compound & space group & case & functional & remark & result \\
\hline
hexagonal GaN & - & point defect Cl$_{\mathrm{N}}$, charge state +2 & r²SCAN & such values missed their lab check, which had only other elements & initial-state Ga 2p binding-energy shift from the perfect crystal (one atom 2.4 Å from the defect's centre, the lower in value of 2 sorts there) 1.46 eV; initial-state Ga 2p binding-energy shift from the perfect crystal (mean over 3 atoms 2.4 Å from the defect's centre, the higher in value of 2 sorts there) 1.55 eV \\
monoclinic Ga$_2$O$_3$ & - & H$_{\mathrm{i}}$-Zn$_{\mathrm{Ga}}$, net charge 0, at the Ga lattice position having 4 O atoms 1.84 to 1.87 Å away & r²SCAN & such values missed their lab check, which had only other elements & initial-state Ga 2p binding-energy shift from the perfect crystal (one atom 2.5 Å from the defect's centre) 0.30 eV; initial-state Ga 2p binding-energy shift from the perfect crystal (one atom 2.8 Å from the defect's centre) 0.22 eV; initial-state Ga 2p binding-energy shift from the perfect crystal (one atom 2.9 Å from the defect's centre) 0.05 eV; initial-state Ga 2p binding-energy shift from the perfect crystal (one atom 3.0 Å from the defect's centre) 0.18 eV; initial-state Ga 2p binding-energy shift from the perfect crystal (one atom 3.7 Å from the defect's centre) 0.21 eV; initial-state Ga 2p binding-energy shift from the perfect crystal (one atom 3.8 Å from the defect's centre) -0.24 eV \\
zinc-blende GaAs & F-43m & B on Ga's site next to interstitial H, charge -1 & r²SCAN & such values missed their lab check, which had only other elements; one k-point can split like atoms by about 0.3 eV & initial-state Ga 2p binding-energy shift from the perfect crystal (mean over 3 atoms 3.2 Å from the defect's centre) -0.33 eV; initial-state Ga 2p binding-energy shift from the perfect crystal (mean over 4 atoms 4.1 Å from the defect's centre) -0.11 eV; initial-state Ga 2p binding-energy shift from the perfect crystal (mean over 3 atoms 4.9 Å from the defect's centre) -0.45 eV \\
ZnGaInO$_4$ & P2/m & vanadium-for-Ga substitution, net charge +2, row-wise ordering of Ga and Zn atoms & r²SCAN & such values missed their lab check, which had only other elements & initial-state Ga 2p binding-energy shift from the perfect crystal (mean over 3 atoms 3.3 Å from the defect's centre) 0.82 eV; initial-state Zn 2p binding-energy shift from the perfect crystal (one atom 3.3 Å from the defect's centre) 0.82 eV; initial-state Zn 2p binding-energy shift from the perfect crystal (mean over 3 atoms 3.4 Å from the defect's centre, the lower in value of 2 sorts there) 0.84 eV; initial-state Zn 2p binding-energy shift from the perfect crystal (mean over 2 atoms 3.4 Å from the defect's centre, the higher in value of 2 sorts there) 0.92 eV; initial-state In 3d binding-energy shift from the perfect crystal (one atom 3.6 Å from the defect's centre) 0.67 eV \\